glassy Zn–Ge–In–Si–O (13.9 at.% Zn, 10.7 at.% Ge, 10.3 at.% In, 4.8 at.% Si and 60.3 at.% O) / r2SCAN+rVV10 (remark: a learned potential made the glass) / density (d) 5.171 g/cm³ / elastic modulus 88.4 GPa / average cation coordination number 4.67 / mean bond length 1.958 Å / formation energy per atom -1.89 eV/atom